DFT results

1. Zr<sub>2</sub>NiSi<sub>2</sub> in C2/m, Sb on the Si site (Sb<sub>Si</sub>) (4-fold site), 1 in 12: BEEF-vdW electronic DOS in a window of about ±0.4 eV centered on the Fermi energy 0.558 states/eV per atom